When an isolated Ru adatom on Cu(110) under 1.5% biaxial compressive strain is calculated with r2SCAN+rVV10, the shortest distance to an Cu atom at the transition state of the lowest-barrier hop is 2.42 Å, the elevation above the unadsorbed surface's outermost atom at the activated state of the easiest hop is 0.98 Å, the Bader charge at the transition state for the most favourable hop is -0.10 e and the absolute Hirshfeld spin moment of the adatom at the saddle point of the easiest hop is 1.95 μ_B.